Computed values

crystal & symmetry & system & functional & result & observed \\
\hline
Ti2CoSi & F-43m & on the lattice of Ti2CoGa & PBEsol+SOC & theoretical VBM–CBM gap 0.00 eV & - \\
MnAlF5 & Immm & - & WC & largest atomic spin magnetic moment 4.429 μ_B & MnAlF5 (phase not stated): ordered moment = 4.05 μB (for Mn, 1.2 K) \\